DFT results

According to r²SCAN + spin-orbit coupling, Ca2MgBr6 (C2/m) has a valence spin splitting of 0.00 meV, a valence spin splitting coefficient α of 0.00 eV Å, a conduction spin splitting of 0.00 meV and a conduction spin splitting coefficient α of 0.00 eV Å.
According to r2SCAN, CdP2 (P2_1/c) has a nearest neighbours (P–P) of 2.19 Å and a nearest neighbours (Cd–P) of 2.54 Å.